Simulation summary

[GGA-PBEsol] Mg2ZnO3 (Cmcm): energy of formation = -2.35 eV/atom